Calculated properties

PBEsol gives ordered Ta$_{0.75}$Nb$_{0.25}$Cr$_2$ [No. 115] a density of states within about 0.4 eV of the Fermi level of 1.072 states/eV per atom, a shear modulus (Hill average) of 80.95 GPa, a Young's modulus (Hill average) of 219.8 GPa, a highest zone-centre vibration of the computed cell of 420.3 cm⁻¹, an energy of mixing from TaCr2 and NbCr2 in the Fd-3m structure of -0.239 meV/atom and a Poisson's ratio (Hill average) of 0.358.

HSE12s gives ScZrRuPt [No. 119] a density of states within about 0.4 eV of the Fermi level of 0.525 states/eV per atom.

HISS gives Ag$_2$Cu$_2$Al$_5$In$_3$ [No. 42] a density of states within about 0.4 eV of the Fermi level of 0.253 states/eV per atom, a highest zone-centre vibration of the computed cell of 273.9 cm⁻¹ and an energy of mixing from AgCuIn4 and AgCuAl4 in the P4/mmm structure of 54.42 meV/atom.

HSE06 predicts that Zr3Ti6CN2 [C2/m] has a density of states within about 0.4 eV of the Fermi level of 0.467 states/eV per atom.

HSE06 predicts that ZrPd$_2$Al [No. 71] has a density of states within about 0.4 eV of the Fermi level of 0.457 states/eV per atom.

PBEsol gives MgInGa$_4$S$_8$ [No. 216] a density of states within about 0.4 eV of the Fermi level of 0.182 states/eV per atom.

r2SCAN predicts that Ge$_2$SnTe$_4$ [No. 12] has a density of states within about 0.4 eV of the Fermi level of 0.374 states/eV per atom.

HSE06 predicts that Sc$_2$LiGa [No. 139] has a density of states within about 0.4 eV of the Fermi level of 0.582 states/eV per atom.

BLYP predicts that NbVBr$_6$ [No. 139] has a density of states within about 0.4 eV of the Fermi level of 0.743 states/eV per atom and a largest spin moment on one atom of 2.555 μB.

vdW-DF3-opt1 gives HfZr$_2$Se$_3$Te$_3$ [No. 157] a density of states within about 0.4 eV of the Fermi level of 0.280 states/eV per atom and an energy of mixing from ZrSeTe and HfSeTe in the P3m1 structure of -0.085 meV/atom.

PBEsol+SOC predicts that SbRuO3 [R3c] has a density of states within about 0.4 eV of the Fermi level of 0.447 states/eV per atom.

HISS gives Sr$_2$Pd$_2$Mn$_2$Si$_3$Ge [No. 5] a density of states within about 0.4 eV of the Fermi level of 0.309 states/eV per atom, a spin polarisation near the Fermi level of 13.42 % and a largest spin moment on one atom of 4.380 μB.

HSE06+D3(BJ) gives Nb2Te [P4/nmm] a density of states within about 0.4 eV of the Fermi level of 0.465 states/eV per atom.

HSE06 gives Sc$_2$MoAlGa$_2$ [No. 12] a density of states within about 0.4 eV of the Fermi level of 0.495 states/eV per atom, a shear modulus (Hill average) of 73.33 GPa, a Young's modulus (Hill average) of 182.0 GPa, a highest zone-centre vibration of the computed cell of 392.4 cm⁻¹, an energy of mixing from Sc2MoAl3 and Sc2MoGa3 in the R-3m structure of -6.719 meV/atom and a Poisson's ratio (Hill average) of 0.241.

r2SCAN gives LaCoGe [P4/nmm] a density of states within about 0.4 eV of the Fermi level of 0.644 states/eV per atom, a spin polarisation near the Fermi level of -17.12 % and a largest spin moment on one atom of 1.462 μB.

HSE06 predicts that zincblende Sn$_{0.5}$Ge$_{0.5}$ has a density of states within about 0.4 eV of the Fermi level of 0.027 states/eV per atom and a highest zone-centre vibration of the computed cell of 241.0 cm⁻¹.